Computed values

amorphous HfO2 film surface with an areal OH density of 6.7/nm², reaction O-H* + MoO2Cl2 → O-MoO2Cl* + HCl at a full inhibitor layer of bis(dimethylamino)dimethylsilane (bound by SiMe2(NMe2)2 + H* → SiC4H12N* + C2H7N; 1.7 per nm²), 1.19 nm² periodic slab model | r2SCAN+rVV10 (remark: not checked against measurements; one patch of a glass that a learned potential made) | ΔE_rxn (separated reactants → separated products): -0.88 eV
pristine Cu(111), reaction Ru(PhEt)(Et-chd) → Ru(PhEt)* + Et-chd* (Ru(PhEt)(Et-chd) = (1-ethyl-1,4-cyclohexadiene)(ethylbenzene)ruthenium) at a full inhibitor layer of pyridine (bound by pyridine → C5H4N* + ½ H2; 4.7 per nm²), less one molecule per cell,, 1.48 nm² periodic slab model | optB88-vdW//r2SCAN+rVV10 (remark: not checked against measurements; the inhibitors move aside, over an unknown barrier) | ΔE, separated reactants → adsorbed products: -0.14 eV